Calculated properties

MgPdPt2 [P4/mmm]
functional: r²SCAN
E_form: -0.57 eV per atom

C18H28N2Si2 [No. 2]
functional: r2SCAN+rVV10
E_form: -0.12 eV per atom

neptunium monoantimonide [No. 225]
functional: r2SCAN+rVV10
E_form: -0.88 eV per atom

barium phosphide (BaP3) [No. 12]
functional: r²SCAN
E_form: -0.80 eV per atom